{"compound": "willemite-II Si3N4", "system": "-1.5% uniaxial strain along [001]", "method": "DFT (PBE)", "energy difference ΔE with respect to the unstrained lattice [meV atom⁻¹]": 1.693, "uniaxial stress σ (positive in tension) [GPa]": -3.602}
{"compound": "WMoO6 (tungsten molybdenum oxide)", "space_group": "P4cc", "system": "+1% biaxial strain in the (001) plane", "method": "DFT (r2SCAN)", "remark": "doubtful: it includes the strain energy of another functional's geometry", "energy difference ΔE with respect to the unstrained lattice [meV atom⁻¹]": 1.918}
{"compound": "Li4Co3OF8", "space_group": "Cm", "system": "-1% biaxial strain in the (100) plane", "method": "SevenNet-0 (machine-learned potential)", "energy difference ΔE with respect to the unstrained lattice [meV atom⁻¹]": 0.703, "average of the two in-plane principal stresses (tension taken as positive) [GPa]": -1.151}
{"compound": "InAlN2", "space_group": "Cm", "system": "+1.2% uniaxial strain along [010]", "method": "PET-OMAD-S+D3(BJ) (machine-learned potential)", "energy difference ΔE with respect to the unstrained lattice [meV atom⁻¹]": 1.125, "uniaxial stress σ (positive in tension) [GPa]": 2.427}
{"compound": "CdZn4SSe4", "space_group": "R3m", "system": "-0.75% uniaxial strain along [0001]", "method": "PET-OMAD-S (machine-learned potential)", "energy difference ΔE with respect to the unstrained lattice [meV atom⁻¹]": 0.385, "uniaxial stress σ (positive in tension) [GPa]": -0.715}
{"compound": "Sn5SiGe6", "space_group": "P3m1", "system": "+3% biaxial strain in the (11-20) plane, other dimensions held", "method": "DFT (PBEsol)", "remark": "doubtful", "energy difference ΔE with respect to the unstrained lattice [meV atom⁻¹]": 17.80}
{"compound": "B8N7P", "space_group": "Pm", "system": "+1.6% uniaxial strain along [010], other dimensions held", "method": "PET-MAD-S 1.6 (machine-learned potential)", "energy difference ΔE with respect to the unstrained lattice [meV atom⁻¹]": 3.675, "uniaxial stress σ (positive in tension) [GPa]": 10.92}
{"compound": "NaNbS2 (sodium niobium sulfide)", "space_group": "P63/mmc", "system": "+3% biaxial strain in the (10-10) plane", "method": "revPBE", "energy difference ΔE with respect to the unstrained lattice [meV atom⁻¹]": 14.42, "average of the two in-plane principal stresses (tension taken as positive) [GPa]": 4.095}
{"compound": "In3GaSe3S", "system": "2D sheet, -0.75% biaxial strain in its plane", "method": "DFT (PBEsol)", "energy difference ΔE with respect to the unstrained lattice [meV atom⁻¹]": 0.987, "average in-plane stress (tensile positive) [N/m]": -0.595}
{"compound": "InGaAl2O6", "space_group": "R3", "system": "+2% uniaxial strain along [0001], other dimensions held", "method": "r2SCAN+D3(BJ)", "energy difference ΔE with respect to the unstrained lattice [meV atom⁻¹]": 4.322, "uniaxial stress σ (positive in tension) [GPa]": 7.076}
{"compound": "intermetallic TaCo2", "space_group": "Fd-3m", "system": "-0.5% biaxial strain in the (111) plane", "method": "PET-OMat-S (machine-learned potential)", "energy difference ΔE with respect to the unstrained lattice [meV atom⁻¹]": 0.834, "average of the two in-plane principal stresses (tension taken as positive) [GPa]": -2.177}
{"compound": "intermetallic MoFe2Al", "space_group": "I4/mmm", "system": "-3% biaxial strain in the (001) plane", "method": "EAM (force field)", "remark": "doubtful", "energy difference ΔE with respect to the unstrained lattice [meV atom⁻¹]": 12.66, "average of the two in-plane principal stresses (tension taken as positive) [GPa]": -4.800}
{"compound": "Al3ScN4 (aluminum scandium nitride)", "space_group": "P-43m", "system": "-1.6% uniaxial strain along [110]", "method": "DFT (PBE)", "energy difference ΔE with respect to the unstrained lattice [meV atom⁻¹]": 2.194, "uniaxial stress σ (positive in tension) [GPa]": -3.730}
{"compound": "rock-salt InSb", "system": "-0.5% uniaxial strain along [111]", "method": "DFT (r2SCAN)", "energy difference ΔE with respect to the unstrained lattice [meV atom⁻¹]": 0.004, "uniaxial stress σ (positive in tension) [GPa]": -0.051}
{"compound": "intermetallic Sc2Ta2Al3", "space_group": "P6/mmm", "system": "+1% biaxial strain in the (0001) plane", "method": "PET-OMat-S (machine-learned potential)", "energy difference ΔE with respect to the unstrained lattice [meV atom⁻¹]": 2.949, "average of the two in-plane principal stresses (tension taken as positive) [GPa]": 2.496}
{"compound": "MoSeTe", "space_group": "R3m", "system": "-1.2% biaxial strain in the (0001) plane", "method": "PET-OMat-S+D3(BJ) (machine-learned potential)", "energy difference ΔE with respect to the unstrained lattice [meV atom⁻¹]": 3.520, "average of the two in-plane principal stresses (tension taken as positive) [GPa]": -2.285}
{"compound": "MgZnO2 (magnesium zinc oxide)", "space_group": "P3m1", "system": "-2% biaxial strain in the (10-10) plane", "method": "CHGNet 0.3.0 (machine-learned potential)", "energy difference ΔE with respect to the unstrained lattice [meV atom⁻¹]": 6.861, "average of the two in-plane principal stresses (tension taken as positive) [GPa]": -5.673}
{"compound": "intermetallic TiNb3Co4", "space_group": "P4/mmm", "system": "+2% biaxial strain in the (001) plane", "method": "MACE-MPA-0 (machine-learned potential)", "remark": "doubtful: it relaxed to a cell whose proportions differ from the given one's by over 8%", "energy difference ΔE with respect to the unstrained lattice [meV atom⁻¹]": 10.77, "average of the two in-plane principal stresses (tension taken as positive) [GPa]": 6.308}
{"compound": "Y2GeSiO7", "space_group": "Cm", "system": "-0.75% biaxial strain in the (010) plane", "method": "DFT (PBE)", "energy difference ΔE with respect to the unstrained lattice [meV atom⁻¹]": 1.105, "average of the two in-plane principal stresses (tension taken as positive) [GPa]": -1.532}
{"compound": "double perovskite Ba2ScNbO6", "system": "+1.6% biaxial strain in the (001) plane, other dimensions held", "method": "PET-OMat-S+D3(BJ) (machine-learned potential)", "energy difference ΔE with respect to the unstrained lattice [meV atom⁻¹]": 7.791, "average of the two in-plane principal stresses (tension taken as positive) [GPa]": 5.256}
{"compound": "intermetallic Ag5CuSn6", "space_group": "P-3m1", "system": "-0.5% biaxial strain in the (0001) plane", "method": "vdW-DF-cx", "remark": "doubtful", "energy difference ΔE with respect to the unstrained lattice [meV atom⁻¹]": 0.451}
{"compound": "HfAsI", "space_group": "P3m1", "system": "-2% biaxial strain in the (0001) plane", "method": "PET-OMAD-S+D3(BJ) (machine-learned potential)", "energy difference ΔE with respect to the unstrained lattice [meV atom⁻¹]": 7.334, "average of the two in-plane principal stresses (tension taken as positive) [GPa]": -2.409}
{"compound": "YSiGeNbS8", "space_group": "I-4m2", "system": "-3% biaxial strain in the (001) plane, other dimensions held", "method": "DFT (PBE)", "energy difference ΔE with respect to the unstrained lattice [meV atom⁻¹]": 20.50, "average of the two in-plane principal stresses (tension taken as positive) [GPa]": -5.350}
{"compound": "Li2CdSiO4", "space_group": "C2221", "system": "+0.5% uniaxial strain along [001]", "method": "DFT (PBE)", "energy difference ΔE with respect to the unstrained lattice [meV atom⁻¹]": 0.056, "uniaxial stress σ (positive in tension) [GPa]": 0.416}